Computed values

Task: estimate the PBEsol + Kubo-Greenwood result for As randomly substituted for Ir in iridium (Fm-3m, #225) (12.0 defects per 100 lattice sites, static lattice, directionally averaged) (remark: spin-orbit coupling, which is left out, would probably raise it).
Answer: residual resistivity 52.3 μΩ cm and residual resistivity per defect concentration 4.4 μΩ cm per % of sites

Task: estimate the LDA + Kubo-Greenwood on PBEsol geometries result for randomly placed F atoms on Si sites in TiSi2 (Fddd) (6.2 per 100 lattice sites, or 9% of the Si sites, atoms at rest, averaged over directions) (remark: many defects may have changed form on relaxing).
Answer: residual resistivity 141 μΩ cm and residual resistivity per defect concentration 23 μΩ cm per % of sites

Q: What does PBEsol + Kubo-Greenwood give for S randomly substituted for Cu in copper (Fm-3m, #225) (5.8 defects per 100 lattice sites, static lattice, directionally averaged)?
A: The residual resistivity is 50.7 μΩ cm and the residual resistivity per defect concentration is 8.8 μΩ cm per % of sites.